Computed values

With rev-vdW-DF2//r2SCAN+rVV10, we obtain for the reaction Zr(SCH3)3* + F* + CH3SH(g) → Zr(SCH3)4* + HF(g) at a top Zr atom (originally bonded to 6 F; already out on the surface, 6.4 Å from its lattice site) on F-covered monoclinic ZrO2(-111), 18.0 F atoms/nm² (for a reconstructed variant of the surface, lateral cell area 1.33 nm²) (remark: not checked against measurements; a state may be metastable; includes a rearrangement of the surface; the surface has many rebuilt forms, and lower ones may exist; the surface is metastable, as it has a lower form) a reaction energy of the ligand's uptake of 0.74 eV.